DFT results

According to PBEsol, tetragonal MgAs2 (I4_122) (+3.6% shear deformation between [110] and [001]) (remark: without LO-TO splitting) has a top zone-centre optical mode of 297 cm^-1. At the r²SCAN level, rhombohedral LaTlS2 (R-3m) (remark: without LO-TO splitting) shows a top zone-centre optical mode of 243 cm^-1. According to r²SCAN, tetragonal CdZnSnSe4 (I-4) ((001) in-plane biaxial strain of +2%) (remark: without LO-TO splitting) has a top zone-centre optical mode of 236 cm^-1. At the rVV10 level, HfPt4Se9Te (P3m1) (+2.4% biaxial strain in the (0001) plane) (remark: without LO-TO splitting) shows a top zone-centre optical mode of 207 cm^-1.